{"compound": "the reaction Ir(CO)3* → Ir(CO)2* + CO* on Si-terminated IrSi(011) (axes b < a < c)", "method": "harmonic transition-state theory on rev-vdW-DF2", "remark": "this method missed its lab check on barriers", "log10 kf(200 °C) in s⁻¹": 7.7, "log10 kf(300 °C) in s⁻¹": 8.7, "log10 kf(400 °C) in s⁻¹": 9.3, "log10 of the reverse rate constant in s⁻¹ at 300 °C, per site at unit coverages": 4.1}
{"compound": "clean Si0.75Ge0.25(001)-2×1, strained to the lattice of Si (−1.0%)", "system": "reaction PH3(g) → PH2* + H* (dissociative adsorption) at the two atoms of one dimer (bare Ge and bare Ge), 2.36 nm² cell", "method": "r2SCAN+rVV10", "remark": "one random arrangement of the alloy; the adsorbed state is at another site", "ΔE_ZPE of the intrinsic activation barrier (adsorbed state → TS) [eV]": -0.11, "ZPE correction to the adsorption energy of the unreacted adsorbed state [eV]": 0.09}
{"compound": "a free-standing (011) film of 8 cation layers cut from polar orthorhombic (Pca21) HfO2", "system": "polar axis c, at +1.5% biaxial strain, with 1 × (OH⁻ added on the positive face and H⁺ added on the negative face) per 38 Å² cell", "method": "r2SCAN on r2SCAN+rVV10 geometries", "remark": "not checked against measurements; sensitive to the arrangement of H", "difference in vacuum energy level, positively poled face minus negatively poled face [eV]": 1.58}
{"compound": "wurtzite GaN with Sc on 41.7% of the cation sites", "system": "(0001) film at -3% biaxial strain, one quasi-random Ga28Sc20N48 cell", "method": "PBEsol", "remark": "not checked against measurements", "stiffened longitudinal acoustic velocity along c [km s⁻¹]": 7.43}
{"compound": "wurtzite AlN with Si on 2.08% of the cation sites and C on 2.08% of the anion sites", "system": "stress-free, one quasi-random Al47SiCN47 cell", "method": "PBEsol", "stiffened longitudinal acoustic velocity along c [km s⁻¹]": 10.85}
{"compound": "the gas-phase reaction Te(NiPr2)2 → TeH(NiPr2) + iPrN=CMe2", "method": "PBE0-D3(BJ)", "remark": "not checked against measurements", "Δ‡H at 298 K (one step) [kJ mol⁻¹]": 171.3, "activation entropy ΔS‡ at T = 298 K and p = 1 bar for a single step [J/(mol K)]": -4}
{"compound": "reaction H2* → 2 H* on Al/Ni-terminated NiAl(110) precovered with 7.5 Al(CH3) per nm²", "system": "0.94 nm² cell", "method": "rev-vdW-DF2", "remark": "this method missed its lab check on clean surfaces' barriers; the layer rearranges into a higher form than its reference, and a lower one may exist; a lower path, on which other bonds change too, may exist; DFT didn't follow the whole path", "forward activation barrier from the adsorbed reactant [eV]": 1.40, "reverse activation energy relative to the separately adsorbed products [eV]": 1.52, "energy of the activated complex relative to the reactant in the gas phase [eV]": 1.34, "ΔETS relative to the clean surface (gas-phase reference for both) [eV]": 1.17}
{"compound": "the reaction Al(acac)I2* → AlI2* + acac* on Al/Co-terminated CoAl(110)", "system": "acac: acetylacetonate", "method": "harmonic transition-state theory on optB88-vdW//rev-vdW-DF2", "remark": "the same calculation in rev-vdW-DF2 missed its lab check on barriers; the program warned about an electronic state; the barrier may be far too high, as the path may not begin at the reactant's lowest pose", "log10 of the reactive sticking coefficient at 300 °C": 0.0}
{"compound": "4H-silicon carbide", "system": "defect pair of a N-for-C substitution and a N interstitial, 4H polytype, charge +1, spin 1/2, on the quasi-cubic site of C, about Cs symmetry, nucleus: Si with 2 N at 1.67 to 1.85 Å and 2 C at 1.86 Å, 2.45 Å from the atom with the most spin", "method": "HSE06", "remark": "the isotropic part lacks core polarization", "²⁹Si A-tensor principal component of least magnitude [MHz]": -97.3, "²⁹Si hyperfine parameter A2 (principal values ordered by magnitude) [MHz]": -98.5, "largest-magnitude principal component of A(²⁹Si) [MHz]": -109}
{"compound": "gaseous GeOBr", "system": "name: bromooxogermanium", "method": "binary-encounter-Bethe (BEB) theory on Hartree-Fock orbitals with an ωB97M-V threshold", "remark": "not checked against measurements; its ionization threshold is unsure", "total electron-impact ionization cross section at the peak [Å²]": 8.03, "electron energy at the peak of the ionisation cross section [eV]": 68}
{"compound": "reaction Al(CH3)(Cp)* → Al(Cp)* + CH3* on Al-terminated Al3Ti(110)", "method": "rev-vdW-DF2", "length of the breaking Al-C bond in the transition state [Å]": 2.56, "imaginary frequency of the transition state (magnitude, rigid slab) [cm⁻¹]": 62, "net Bader charge on the adsorbate in the activated complex [e]": -0.87, "ZPVE correction to the forward barrier height [eV]": -0.02}
{"compound": "reaction Cu(acac)2(g) + 4 AlH3(N(CH3)3)(g) → CuAl2(s) + 2 AlH2(acac)(g) + 4 N(CH3)3(g) + 4 H2(g)", "system": "acac: acetylacetonate", "method": "r2SCAN+rVV10//rev-vdW-DF2", "remark": "this method missed its lab check, putting depositions too far uphill", "ZPE-uncorrected reaction energy (electronic energies only) [eV]": -3.57, "free energy of reaction, ΔGr, at 200 °C and a partial pressure of 1 bar for each gas [eV]": -6.81, "free energy of reaction, ΔGr, at 300 °C and a partial pressure of 1 bar for each gas [eV]": -7.43, "free energy of reaction, ΔGr, at 400 °C and a partial pressure of 1 bar for each gas [eV]": -8.05}
{"compound": "amorphous InGaZnO₄ (a-InGaZnO₄)", "system": "O atom (bonded to 1 In and 2 Ga; 3.26 Å from the defect) at an O vacancy holding one H (charge +1; as H on metal; the missing O was bonded to 2 In and 2 Zn; nearest metals Zn at 1.9 Å, In at 2.0 Å, In at 2.4 Å, Zn at 2.5 Å and Zn at 3.8 Å)", "method": "r2SCAN", "remark": "not checked against measurements; a learned potential made the glass; without the cell's charged background, about 0.2 eV higher per unit of positive charge; with the core hole its sign may differ", "initial-state O 1s core-level binding energy shift relative to the O average in the defect-free film [eV]": 0.19, "initial-state oxygen 1s core-electron binding energy minus that of the same atom without the defect [eV]": 0.01}
{"compound": "bare Co(0001) surface", "system": "ordered monolayer of the phosphonic acid C11H25O4P (R-PO(OH)2 → RPO3H* + ½ H2, R = 11-hydroxyundecyl), 3.81 molecules per nm², 1 per cell", "method": "rev-vdW-DF2", "remark": "not checked against measurements", "reaction energy per molecule relative to the uncoated surface and gas-phase molecules (negative = favorable) [eV]": -2.57, "area-normalized reaction energy with respect to the uncoated substrate and the vapor (negative values favorable) [eV/nm²]": -9.8, "Φ_bare [eV]": 5.22}
{"compound": "gaseous Fe(CO)3(PH3)⁺", "system": "doublet, cation of: tricarbonyl(phosphine)iron", "method": "ωB97X-D3(BJ)", "remark": "a ground state's spin is unsure", "Hirshfeld charge on Fe [e]": 0.13, "Hirshfeld charge on each CO ligand [e]": 0.15, "Hirshfeld charge of the phosphine ligand [e]": 0.42, "net Hirshfeld spin population at the Fe site": 1.08, "lowest spin population on any one carbonyl ligand from Hirshfeld analysis": -0.03, "maximum Hirshfeld spin on an individual carbonyl ligand": -0.02}
{"compound": "heavily bismuth-doped germanium (Fd-3m, 3.12% of sites substituted, 1.4×10²¹ cm⁻³)", "system": "periodic array of neutral dopants, at the undoped r2SCAN lattice, no spin-orbit coupling, conduction band edge taken at L", "method": "r2SCAN", "remark": "the same calculation in HSE06 missed its lab check; the Fermi level is uncertain; the sampled k-points may miss some valleys", "Fermi level with the valence band maximum set to zero [eV]": 0.891, "blue shift of the absorption edge [eV]": 0.553}
{"compound": "ligand exchange [Co(H₂O)₆]²⁺ + C₄H₄O₆²⁻ ⇄ [Co(C₄H₄O₆)(H₂O)₃]⁰ + 3 H₂O in aqueous medium", "system": "ligand, in any protonation state: L-tartrate", "method": "LC-ωPBE-D3(BJ)/SMD//B3LYP-D4 with no outer waters", "remark": "the same calculation in ωB97M-V/SMD missed its lab check; the method's mean absolute error on like measurements is 8.8 log units", "log10 K_assoc at T = 25 °C": 11.2}
{"compound": "clean silicon (001) 2×1 surface with SB steps of the rebonded type", "system": "reaction Si2H6(g) → Si2H5* + H* (dissociative adsorption) at two neighbouring rebonded atoms at a step's foot (bare Si and bare Si), 4.73 nm² cell", "method": "HSE06-D3(BJ)//r2SCAN+rVV10", "remark": "r2SCAN+rVV10 missed its lab check on barriers; other bonds change too; the steps were kept buckled, though a level form with spins is lower in some methods", "forward reaction barrier from the adsorbed state [eV]": 0.23, "Ea,overall (largest energy increase from any state to a later one) [eV]": 0.23}
{"compound": "the gas-phase dissociative ionization e⁻ + IrH(chd) → IrH + chd⁺ + 2 e⁻", "system": "chd: 1,3-cyclohexadiene", "method": "B2GP-PLYP-D3(BJ)//ωB97X-D3(BJ)", "remark": "not checked against measurements", "thermodynamic threshold (T = 0 K) [eV]": 11.36}
{"compound": "two-atom system of uncharged Ti and Mo in free space", "system": "lowest electronic state found, relative to the separate atoms", "method": "scalar-relativistic MP2", "remark": "not checked against measurements", "potential energy of interaction with the atoms 0.8 Å apart [eV]": 296.8, "potential energy of interaction with the atoms 0.9 Å apart [eV]": 170.2, "potential energy of interaction with the atoms 1 Å apart [eV]": 98.80, "potential energy of interaction with the atoms 1.1 Å apart [eV]": 56.74, "potential energy of interaction with the atoms 2 Å apart [eV]": -0.610}
{"compound": "amorphous Si3N4 with 4.3 NH2 and 4.3 NH per nm²", "system": "HfCl4 adsorbed on a full inhibitor layer of 1,2,4-triazole (bound by triazole + NH2* → C2H2N3* + NH3; 3.4 per nm²), 1.16 nm² cell, gas at 10 Pa", "method": "transition-state theory on HSE06-D3(BJ)//r2SCAN+rVV10", "remark": "not checked against measurements; one patch of a glass that a learned potential made; the slab has a lower form; with estimated vibrations", "log10 of the equilibrium fractional coverage of the molecular (non-dissociated) precursor state at 250 °C, ignoring its reactions": 0.0}
{"compound": "elementary step SiF₂I₂* + * → SiFI₂* + F* on Mo₃Si(110) with Si termination", "method": "r2SCAN+rVV10//rev-vdW-DF2", "remark": "not checked against measurements", "reaction energy for separately adsorbed reactants and products [eV]": -0.27}
{"compound": "amorphous Zr2Al2O7", "system": "reaction Zr-O + H2O → Zr-OH + H-O of one molecule with one Zr-O bond, at one 2.23 Å bond picked for a low transition state, with the attacked Zr bonded to 7 O, and the leaving O to 3 Zr at angles of 87° and 146° to the bond, before the molecule comes", "method": "r2SCAN+rVV10", "remark": "a learned potential made the glass", "net Bader charge of the zirconium atom under attack [e]": 2.64, "q_Bader(leaving O) [e]": -1.28}
{"compound": "an extra Mg atom in amorphous Al2O3", "system": "charge 0, mean over cells' lowest sites", "method": "HSE06 on r2SCAN geometries", "remark": "not checked against measurements; a learned potential made the glass; charge or spin leaves the guest in some cells", "formation energy with μ_Mg set to the energy of an isolated Mg atom [eV]": -0.84}
{"compound": "clean α-Al₂O₃(0001) slab", "system": "surface Al atom (bonded to 3 O, and to Cl of the adsorbate; 0.3 Å above the adsorbate-free surface's top heavy atom) beside reacted GeCl4 (split into Cl3Ge (on Al and O) and Cl (on Al)), coverage 0.73 per nm²", "method": "HSE06 ΔSCF on r2SCAN+rVV10 geometries", "remark": "its lab check passed, but had no case like this; other products may be lower", "Al 2p3/2 CLS relative to the substrate component [eV]": 0.26}
{"compound": "Re on W's site beside O on Se's site in free-standing monolayer 2H-WSe2", "method": "HSE06", "remark": "such sites, shapes and spins missed their lab check", "minimum Re–O distance for defect charge 0 [Å]": 2.06, "atomic charge of Re by Bader partitioning, total charge 0 [e]": 0.88, "minimum O–W distance for defect charge 0 [Å]": 2.04, "atomic charge of O by Bader partitioning, total charge 0 [e]": -1.12, "total magnetic moment (spin only) in charge state -1 [μ_B]": 0.0, "minimum Re–O distance for defect charge -1 [Å]": 2.06}
{"compound": "gas-phase dissociative ionization e⁻ + AlMe2(OSiMe3) → AlMe2 + OSiMe3⁺ (rearranged) + 2 e⁻", "method": "r2SCAN-D4//ωB97X-D3(BJ)", "remark": "not checked against measurements", "thermodynamic threshold (T = 0 K) [eV]": 11.74}
{"compound": "zinc-blende boron phosphide", "system": "O-for-P substitution, charge +1, no free-carrier scattering, 1e20 defects/cm³", "method": "r2SCAN + T-matrix and Boltzmann transport", "remark": "this method missed its lab check on dopants that give free carriers", "mean defect-induced phonon scattering rate at 1.5 THz [ns⁻¹]": 0.10, "mean defect-induced phonon scattering rate at 2 THz [ns⁻¹]": 0.33, "mean defect-induced phonon scattering rate at 3 THz [ns⁻¹]": 1.8, "mean defect-induced phonon scattering rate at 4 THz [ns⁻¹]": 6.1, "mean defect-induced phonon scattering rate at 6 THz [ns⁻¹]": 47, "mean defect-induced phonon scattering rate at 8 THz [ns⁻¹]": 86}
{"compound": "polar orthorhombic (Pca21) ZrO₂ with Ge on 3.12% of the cation sites", "system": "stress-free, one quasi-random Zr31GeO64 cell", "method": "r2SCAN+rVV10", "⟨Z*⟩ of Ge [e]": 4.46, "⟨Z*⟩ of Zr [e]": 5.37, "⟨Z*⟩ of O [e]": -2.67}
{"compound": "acid ionization of [Cr(NH₃)₂(H₂O)₄]³⁺ in water to H⁺ and the conjugate base [Cr(NH₃)₂(OH)(H₂O)₃]²⁺", "method": "r2SCAN-D4/SMD//B3LYP-D4 with no outer waters and a literature proton hydration energy", "remark": "the same calculation in ωB97M-V/SMD missed its lab check; the method's mean absolute error on like measurements is 4.0 log units", "acid ionization constant (pK_a) at 25 °C": -3.3}
{"compound": "Be₂Nb₃", "space_group": "P4/mbm", "method": "PBEsol + Boltzmann transport", "remark": "the same calculation in r2SCAN missed its lab check; the mean free path is too short for Boltzmann transport to be reliable", "electrical resistivity due to phonon scattering at 673 K, current along a [uOhm cm]": 113, "electron-phonon resistivity at 673 K along [001] [uOhm cm]": 64.4, "orientationally averaged phonon-limited resistivity at 673 K [uOhm cm]": 90.1}
{"compound": "AlH3(NMe3) adsorbed on bare Mo(110)", "system": "coverage 0.89 per nm², reacted: split into AlC3H11N (on Mo) and H (on Mo), 1 Al-H bond opened", "method": "r2SCAN+rVV10", "remark": "this method missed its lab check; other products may be lower", "reactive adsorption energy from the gas (negative if exothermic) [eV]": -4.14}